compound, system, theory, remark, "silicon-bromine distance in the transition-state geometry, for the bond that forms [Å]", "r‡(Si-Si), bond cleaved in the reaction [Å]", lower limit of the imaginary vibrational frequency at the transition state [cm^-1]
"Si(100)-(2×1), with one Cl on each dimer atom", "etch step (*Si)SiCl3 + Br(g) → *Si• + SiBrCl3(g) (Br• breaking the last Si-Si back bond; once the site has reacted with 2 Cl2), 1.18 nm² cell", r2SCAN+rVV10, includes the strain of a crowded layer, 2.98, 2.66, 271